DFT results

| Compound | Case | Theory | Remark | Segregation energy from a substitutional site in bulk MoSi2 (negative if bound) (most stable site) [eV] |
|---|---|---|---|---|
| Al_Si substitutional defect at the (112) symmetric [1-10]-tilt grain boundary in C11b MoSi2 | 0.82 nm² per solute atom | RPBE | not checked against measurements | -0.09 |